Task: estimate the PBEsol result for rhombohedral Ba1 Si1 Zn2 (#166) (lattice parameters set to BaCu$_2$Si values).
Answer: DOS within ~0.2 eV of E$_F$ 0.538 states/eV per atom, mean Fermi velocity ⟨v$_F$⟩ 5.091 10⁵ m/s, intraband plasma frequency ω$_p$ (isotropic average) 4.834 eV, in-plane Drude plasma frequency 5.033 eV, intraband plasma energy for polarisation parallel to the c axis 4.408 eV and ρ × λ (directional average) 13.17 10⁻¹⁶ Ω m²

Task: estimate the MACE-MPA-0 (machine-learned potential) result for orthorhombic Co2 V1 Zr3 (#42).
Answer: elastic Debye temperature θ$_D$ 247.6 K

Task: estimate the BEEF-vdW result for TiOsIn2 (F-43m).
Answer: formation energy 0.19 eV per atom

Task: estimate the r²SCAN result for hexagonal Au1 Ca1 Sb1 (#186) (ε_[1-100] = +2.4%, uniaxial).
Answer: lowest zone-centre optic mode frequency (negative when imaginary) 45.45 cm⁻¹